Calculated properties

PBE0 predicts that EuPd2Si2 (#139) has a spin moment of europium of 6.89 Bohr magnetons.
AM05 gives LaV2Al20 (#227) a magnetization M of 0.00 Bohr magnetons per atom.